DFT results

ICl3 (P-1) was studied in a fit to the RPA's screening (on r²SCAN's bands), where its inverse screening length equals 1.20 Å⁻¹.

ordered InTeBr0.5Cl0.5 (Pm) was studied in optB86b-vdW, where its average volume per atom equals 34.5 Å³/atom.

Within r2SCAN meta-GGA, SnSr3Te4 (I4/mmm) is found to have a ΔHf of -1.57 eV atom⁻¹.

Within Boltzmann equation in PET-MAD, on a structure that the potential relaxed and DFT didn't, BiO4Ta (Pnna) (temperature: 300) is found to have an off-diagonal share of the lattice thermal conductivity at 300 K in an MLIP-based BTE calculation of 15 %, a relative contribution of four-phonon processes to the scattering of heat-carrying modes at 300 K, from the Boltzmann transport equation with a machine-learned potential of 6 % and a phonon mean free path at 50% cumulative lattice thermal conductivity at 300 K (BTE, machine-learning potential) of 8.6 nm.

wurtzite ZnTe (P63mc) was studied in r2SCAN meta-GGA, where its highest piezoelectric coupling k² for thickness-longitudinal vibration equals 0.2 %, its highest longitudinal piezoelectric charge constant equals 1.7 pC/N, its maximum longitudinal piezoelectric constant e33 equals 0.15 C/m², its maximum effective transverse piezoelectric coefficient e31,f equals 0.05 C/m², its maximum piezoelectric voltage constant g33 equals 18.0 mV m/N and its maximum piezoelectric energy-harvesting FOM (e31,f)²/(ε_0ε_r) equals 0.0 GPa.

A-La2O3 (carriers: both) was studied in full matrix elements in PBEsol, on HSE06's bands, where its electron mobility calculated with full electron–phonon matrix elements equals 14 cm²/Vs and its μh from full matrix elements equals 3 cm²/Vs.

Within r2SCAN meta-GGA, F6MgYb2 (P2_1/c) is found to have a ΔHf of -3.92 eV atom⁻¹.

Within HSE06+D3, F3Sb (Ama2) is found to have a computed minimum direct energy gap of 6.29 eV, a crystal density of 4.57 g/cc and a decomposition energy ΔEd (compound minus competing phases) of -82 meV/atom. In experiments on F3Sb (Ama2), the density is 4.379 g/cm³ (orthorhombic, 294 K).